crystal, case, theory, remark, ground-state partial charge on Si from Bader analysis [e], "Bader charge on core-ionised Si, counting the hole's positive charge [e]"
(101) surface of α-cristobalite SiO2 with a single-silanol density of 4.9 nm⁻², "surface Si atom (bonded to 3 O, and to O of the adsorbate; 1.4 Å below the adsorbate-free surface's top heavy atom) beside adsorbed atomic O, θ = 0.61 nm⁻²", r2SCAN on r2SCAN+rVV10 geometries, "at best metastable, as a reacted form is lower; a bond of the surface opens", 3.21, 3.46
"Si(100)-(2×1), with one Cl on each dimer atom", "surface Si atom (bonded to Cl and 2 Si, and to O of the adsorbate; 1.9 Å below the adsorbate-free surface's top heavy atom) beside reacted MeCHO (inserted into a surface Si-Si bond), coverage 0.85 per nm²", r2SCAN on r2SCAN+rVV10 geometries, other products may be lower, 1.49, 0.64